Calculated properties

According to TM, a (101̄0)-oriented Cs₃F₂Cl surface [P3̄m1, #164] (15.2 Å slab) has an ionization potential (IP) of 5.3 eV.